Calculated properties

Q: What does r2SCAN with HSE06 band edges give for interstitial Cu in RhF3 (space group R-3c) (in the growth that favours it most) (remark: further charges may be stable)?
A: The charge-state +1 formation energy (EF at the VB maximum) is 0.83 eV.

Q: What does HSE06 give for the point defect Ga_Zn in GaZn₂PN₄ (space group I4̄, #82) (Wyck. 2a, frac. coords. 0 0 0)?
A: The trap level Et − Ev (1+/0) is 3.84 eV and the trap depth Ec − Et (1+/0) is 0.04 eV.

Task: estimate the r²SCAN result for a neutral Na vacancy in NaLa(SO4)2 (space group P-1) (Na-rich).
Answer: defect formation energy without geometry optimisation 6.26 eV and change in total magnetic moment 1 μB

Q: What does r²SCAN give for a dilute Sn dopant in MnHfSb₂ (space group P3̄m1, #164) (remark: it replaces Sb; with a chemical potential of -0.52 eV for the replaced atom)?
A: The impurity solution energy relative to its pure element is 0.22 eV.

Q: What does r²SCAN give for Sn₃Zr₅P(0001) (space group P6₃/mcm, #193) (outermost layer Zr₂P, subsurface Zr₃Sn₃)?
A: The E_vac − EF is 3.26 eV.

Task: estimate the r2SCAN+U result for a (001) slab of iron(II) aluminate (FeAl₂O₄) (space group I4₁/amd, #141) (outermost layer a half-occupied layer of Fe, subsurface 2 O).
Answer: local magnetic moment of the topmost Fe atoms 3.36 μB

Q: What does r2SCAN with HSE06 band edges give for the point defect V_Ga in GaLaSr₂O₅ (space group Fmmm, #69) (under the most favorable growth conditions for the defect) (remark: further charges may be stable)?
A: The ΔHf (EF = E_VBM + Eg/2) is -0.05 eV.

Task: estimate the r²SCAN result for LaCF(001) (space group C2/m, #12) (outermost layer F, subsurface La).
Answer: E_vac − EF 2.55 eV

Q: What does HSE06 give for Sc on Al's site next to a vacancy of N in wurtzite AlN (space group P63mc)?
A: The trap level Et − Ev (3+/2+) is 0.57 eV, the trap depth Ec − Et (3+/2+) is 5.03 eV, the trap level Et − Ev (2+/1+) is 1.01 eV, the trap depth Ec − Et (2+/1+) is 4.59 eV, the trap level Et − Ev (1+/0) is 3.63 eV and the trap depth Ec − Et (1+/0) is 1.97 eV.

Q: What does r²SCAN give for the point defect V_Ga (q = 0) in beta-AlGaO₃ (under gallium-rich conditions)?
A: The defect formation energy without geometry optimisation is 10.31 eV and the change in total magnetic moment is 3 μB.

Task: estimate the r2SCAN+rVV10 with HSE06 band edges result for the point defect V_Al in Al₂K₃As₃ (space group P2₁/m, #11) (remark: further charges may be stable).
Answer: number of unpaired electrons in the +1 charge state 0.00, number of unpaired electrons in the -1 charge state 0.00, number of unpaired electrons in the -2 charge state 1 and number of unpaired electrons in the -3 charge state 0.00

Q: What does r2SCAN+rVV10 give for MoV₂O₈(150) (space group Cmm2, #35) (outermost layer a half-occupied layer of O, subsurface O, from the bulk band edges)?
A: The E_vac − E_CBM is 7.44 eV.